Within scalar-relativistic LDA, a pair of neutral Li and F atoms in vacuum (collision: head-on, energy: CM frame, electronic state: lowest found) (remark: not checked against measurements) is found to have a minimum approach distance at an energy of 1000 eV of 0.164 Å and a minimum approach distance at an energy of 3000 eV of 0.0810 Å.
a neutral Os atom interacting with a second neutral Os atom in vacuum (collision: head-on, energy: CM frame, electronic state: lowest found) was studied in scalar-relativistic MP2 (remark: not checked against measurements; lacks spin-orbit coupling, which matters here; far from CCSD(T), as second order isn't enough), where its minimum approach distance at an energy of 1 eV equals 1.674 Å, its minimum approach distance at an energy of 3 eV equals 1.641 Å, its minimum approach distance at an energy of 10 eV equals 1.555 Å and its minimum approach distance at an energy of 30 eV equals 1.417 Å.
Within scalar-relativistic PBE0, an isolated pair of neutral Ti and La atoms (lowest electronic state found, head-on collision, by centre-of-mass energy) (remark: not checked against measurements) is found to have a minimum approach distance at an energy of 1 eV of 1.866 Å, a minimum approach distance at an energy of 3 eV of 1.771 Å, a minimum approach distance at an energy of 10 eV of 1.603 Å, a minimum approach distance at an energy of 30 eV of 1.383 Å, a minimum approach distance at an energy of 100 eV of 1.106 Å and a minimum approach distance at an energy of 300 eV of 0.859 Å.
an isolated pair of neutral Se and Pd atoms (lowest electronic state found, head-on collision, by centre-of-mass energy) was studied in scalar-relativistic ωB97M-V (remark: not checked against measurements), where its minimum approach distance at an energy of 1000 eV equals 0.641 Å and its minimum approach distance at an energy of 3000 eV equals 0.4612 Å.